Computed values

Q: What does PBE+D3(BJ) give for VSnSe4 in P2/m (+1.2% uniaxial strain along [001])?
A: The density of states within about 0.2 eV of the Fermi level is 0.563 states/eV per atom, the spin polarisation near the Fermi level is 44.15 %, the largest spin moment on one atom is 0.903 μB, the energy relative to the unstrained cell is 0.975 meV/atom and the uniaxial stress, positive in tension is 1.111 GPa.

Q: What does PBE0@PBE give for BaMgC2O6 in R-3c?
A: The computed smallest direct gap is 7.318 eV.

Q: What does PBE give for HfSn3O8 in Pmmm (remark: doubtful)?
A: The hole mass (harmonic mean over directions) is 1.782 m_e.

Q: What does PBEsol give for Ga2AlN3 in P3m1 ((0001)-plane biaxial strain: +1.5%)?
A: The strain normal to the (0001) plane is -0.614 %.

Q: What does WC give for PtPdNiSi in Pmc21?
A: The density of states within about 0.2 eV of the Fermi level is 0.554 states/eV per atom.

Q: What does PBE give for PrTiO3 in R-3c ((0001)-plane biaxial strain: -2%)?
A: The density of states within about 0.2 eV of the Fermi level is 1.083 states/eV per atom, the spin polarisation near the Fermi level is 72.77 %, the largest spin moment on one atom is 2.179 μB, the energy relative to the unstrained cell is 9.845 meV/atom and the mean in-plane stress, positive in tension is -6.419 GPa.
Experiment gives unstrained PrTiO3 (phase not stated) an ordered moment of 1.35 μB (for Pr, 7 K, neutron diffraction).

Task: estimate the MACE-MPA-0 (machine-learned potential) result for MnCd3 in P4/mmm (+2.25% shear strain between [100] and [001]) (remark: doubtful: it relaxed to a cell whose proportions differ from the given one's by over 8%).
Answer: energy relative to the unstrained cell 0.875 meV/atom and shear stress 0.623 GPa

Q: What does LDA give for ScCl in R-3m?
A: The density of states within about 0.2 eV of the Fermi level is 1.759 states/eV per atom and the mean Fermi velocity is 0.910 10⁵ m/s.

Q: What does PBE+D3(BJ) give for W2Sn2S3Se5 in P3m1?
A: The density is 7.172 g/cm³, the mean distance to the nearest neighbour is 2.576 Å, the lattice constant a is 3.442 Å, the lattice constant c is 24.73 Å and the mean distance from the Sn site to its 6 nearest neighbours is 2.636 Å.

Task: estimate the PBEsol result for HgInAlTe4 in I-4.
Answer: volume 32.7 Å³/atom

Task: estimate the PBEsol result for delta′-NbN in P63/mmc ((0001)-plane biaxial strain: +1.6%).
Answer: strain normal to the (0001) plane -0.866 %

Task: estimate the PBE+D3(BJ) result for GaBNSb in P-6m2.
Answer: bulk modulus 65 GPa

Task: estimate the LAK result for ordered Cd0.5Hg0.5Se in P-4m2 (remark: doubtful: it includes the strain energy of another functional's geometry).
Answer: energy of formation -0.42 eV/atom

Task: estimate the r2SCAN result for Co2IrPd2Si5 in P4mm.
Answer: volume 12.4 Å³/atom

Task: estimate the PBE result for In3P2As in P3m1 (remark: doubtful).
Answer: shear modulus (Hill average) 24.95 GPa, Young's modulus (Hill average) 65.04 GPa, elastic constant C11 91.17 GPa, elastic constant C12 44.09 GPa, elastic constant C13 29.79 GPa and elastic constant C33 106.3 GPa

Q: What does PBE give for Ni2PbAs in Pnma?
A: The volume is 16.6 Å³/atom.

Task: estimate the rVV10 result for BiSbAs2O8 in Pm (+1% uniaxial strain along [001]).
Answer: longest distance from O to its first shell of neighbours 1.750 Å and mean transverse strain -0.233 %

Q: What does PBEsol give for Li2InSn in Fm-3m (pressure: 2 GPa) (remark: doubtful)?
A: The density of states within about 0.2 eV of the Fermi level is 0.271 states/eV per atom and the mean Fermi velocity is 11.52 10⁵ m/s.

Task: estimate the PBE result for Ge2InSbTe5 in Cm ((100)-plane biaxial strain: +3%) (remark: doubtful).
Answer: hole mass (harmonic mean over directions) 0.411 m_e

Q: What does MACE-MPA-0 (machine-learned potential) give for HfSn2N4 in P21/m (pressure: 5 GPa)?
A: The volume is 15.3 Å³/atom.

Task: estimate the PET-OMAD-S (machine-learned potential) result for ZrMoN2 in R-3m.
Answer: lowest optical phonon at the zone centre (negative if imaginary) 161.7 cm⁻¹

Task: estimate the PBEsol result for ordered Ge0.25Si0.75 in P3m1 ((0001)-plane biaxial strain: -1.2%).
Answer: lowest optical phonon at the zone centre (negative if imaginary) 79.83 cm⁻¹

Task: estimate the HSE06 result for Ca3ZnF8 in Cmmm (-3.6% biaxial strain in the (100) plane).
Answer: computed smallest direct gap 8.146 eV

Q: What does PET-OMat-S (machine-learned potential) give for CoCuInAl in P4mm?
A: The elastic constant C44 is 58.83 GPa, the Poisson's ratio (Hill average) is 0.314, the longitudinal speed of sound in a polycrystal is 4.808 km/s, the transverse speed of sound in a polycrystal is 2.504 km/s and the elastic Debye temperature is 343.3 K.